DFT results

orthorhombic GaAl2Sb3 (Imm2), (010) slab, slab thickness = 13.1 Å by r2SCAN meta-GGA -> ionization potential 4.9 eV
rhombohedral MgCdSn2O6 (R3) by DFT (PBEsol) -> density 6.480 g/cm³, mean distance to the nearest neighbour 2.065 Å, lattice constant a 5.399 Å, lattice constant c 14.32 Å, mean distance from Mg to its 6 nearest neighbours 2.115 Å, mean distance from Cd to its 6 nearest neighbours 2.348 Å
monoclinic Sc4AlInN6 (Cm) by DFT (PBE) -> formation energy -1.4 eV per atom
Ba2MnSnO6 (P-3m1) by HSE06 hybrid DFT -> largest spin moment on one atom 3.050 μB
trigonal TaGe2 (P3212), neutral tantalum vacancy, 27-atom supercell, Ta-rich conditions by DFT (PBEsol) -> formation energy 2.4 eV
orthorhombic AgAl3 (Cmmm), neutral aluminum vacancy (next to 2 Ag and 10 Al), 32 atoms per supercell by DFT (PBEsol) -> mean outward shift of the defect site's first shell of neighbours -0.046 Å, largest shift of a host atom 0.051 Å
trigonal GaAl2P2As (P3m1), lead substituting for aluminum (next to 3 As and 1 P), substituted fraction x = 1/8 by DFT (PBEsol) -> lattice constant a 3.942 Å, lattice constant c 9.688 Å, mean distance from the doped site to its 4 nearest neighbours 2.667 Å, change in volume per atom 2.801 %
cubic Pt (Fm-3m), substitutional zinc impurity, substituted fraction x = 1/27 by optB88-vdW -> density of states within about 0.4 eV of the Fermi level 1.320 states/eV per atom
As2SSe2, two-dimensional structure by AM05 (remark: doubtful) -> electron affinity 4.2 eV
rhombohedral Mg7Ge7C2N12 (R-3), two solute atoms far from each other by DFT (PBE) (remark: doubtful: it includes the strain energy of another functional's geometry) -> interaction energy of the pair (negative for attraction) -0.105 eV
cubic Ba2ZrPbO6 (Fm-3m), strontium substituting for barium, substituted fraction x = 1/8 by DFT (PBEsol) -> calculated widest gap near the Fermi level 2.301 eV, calculated gap between filled and empty levels 2.301 eV
fcc Pd by DFT (PBE) -> bulk modulus 169 GPa [observed: bulk modulus 180.8 GPa (298 K, isothermal)]